crystal; symmetry; system; functional; remark; result; experiment
LaScTaNbO8; C2; -; MACE-MPA-0 (machine-learned potential); -; atomic volume 12.8 A^3/atom; -
GeS2; -; Ga substituting for Ge in a sheet, 25% Ga; LDA; -; electron work function 5.96 eV; -
ordered Mg0.5Zn0.5Te0.25Se0.75; R3m; -; MACE-MPA-0 (machine-learned potential); doubtful: the cell and its end members may not have kept one structure; enthalpy of mixing ΔH_mix from the R3m end members MgZnSe2 and MgZnTe2 45.48 meV per atom; -
H5As3O10; P-1; -; MACE-MPA-0+D3(BJ) (machine-learned potential); -; formation energy -1.28 eV atom⁻¹; (As2O5)3(H2O)5 (phase not stated): formation enthalpy -1007.5 kcal/mol (298 K)
fcc La; -; -; MACE-MPA-0 (machine-learned potential); -; bulk elastic modulus 23 GPa; bulk modulus 23.1 GPa (fcc)
CdHg3I5Br3; Pmm2; -; MACE-MPA-0+D3(BJ) (machine-learned potential); -; "ω_max(Γ) of the simulation cell 162.6 1/cm; enthalpy of mixing ΔH_mix from the Pmm2 end members CdHg3I8 and CdHg3Br8 0.014 meV per atom"; -
L10 NiPd; -; (110) face, 9.6 Å film; PBE; -; "mean NN distance 2.581 Å; slab thickness d between the centres of the outermost atoms 7.750 Å; shortest interatomic distance d_min 2.528 Å"; -
ordered Si0.5Sn0.5; Cm; indium dopant on a silicon site (In_{Si}) (site 5 of 5), 1 in 15; TPSS; doubtful: it includes the strain energy of another functional's geometry; energy of substitution 0.34 eV; -
B2 AlRh; Pm-3m; -; WC; doubtful; electronic DOS in a window of about ±0.4 eV centered on the Fermi energy 0.296 states/eV per atom; -
ordered In0.625Al0.25Ga0.125Te; C2; -; r2SCAN; -; conduction-band effective mass 0.35 mₑ; -
NbSTe; -; 2D slab; LDA; doubtful: the average over energy may be far from the value at the Fermi level itself, and can even change the other way; electronic DOS in a window of about ±0.4 eV centered on the Fermi energy 0.767 states/eV per atom; -
Si2N2O; Cmc21; (010) face, 8.3 Å film; PBE; -; surface formation energy 1.99 J/m²; -
ThNi; Pnma; -; r2SCAN; -; electronic DOS in a window of about ±0.4 eV centered on the Fermi energy 0.849 states/eV per atom; -
Li8H6O6BrCl; Pm; -; SevenNet-0 (machine-learned potential); -; formation energy -1.64 eV atom⁻¹; -
LaYSb2; R-3m; -; MACE-MPA-0 (machine-learned potential); without LO-TO splitting; ω_max(Γ) 161 1/cm; -
tetragonal rutile SnO2; -; -; HSE06; -; calculated minimum direct energy gap 2.762 eV; band gap 3.5 eV (approximate)